{"formula": "V2Ir3Mg", "sg": "P4/mmm", "xc": "LDA (VWN)", "density of states within about 0.2 eV of the Fermi level [states/eV per atom]": 0.954}
{"formula": "Ta2SiGe", "sg": "Amm2", "xc": "PET-OMAD-S (machine-learned potential)", "shear modulus (Hill average) [GPa]": 76.71, "Young's modulus (Hill average) [GPa]": 202.1, "Poisson's ratio (Hill average)": 0.317, "longitudinal speed of sound in a polycrystal [km/s]": 4.830, "transverse speed of sound in a polycrystal [km/s]": 2.499, "elastic Debye temperature [K]": 333.1}
{"formula": "Zr2As", "sg": "P4/nmm", "xc": "r2SCAN+SOC", "volume [Å³/atom]": 20}
{"formula": "Mg2Zn4Se4STe", "sg": "P1", "xc": "DD-r2SCANH", "calculated band gap [eV]": 3.4}
{"formula": "Nb3MoRu2", "sg": "Cmmm", "xc": "HSE06 hybrid DFT", "bulk modulus [GPa]": 257}
{"formula": "CdCu2O3", "sg": "Pmmn", "xc": "DFT (PBEsol)", "formation energy [eV/atom]": -0.7}
{"formula": "CrHfAs2", "sg": "P-3m1", "case": "ε_biax = -1% in the (0001) plane", "xc": "HSEsol", "magnetic moment [μB/atom]": 0.0}
{"formula": "Ta2NbB6", "sg": "P6/mmm", "xc": "SevenNet-0 (machine-learned potential)", "volume [Å³/atom]": 9}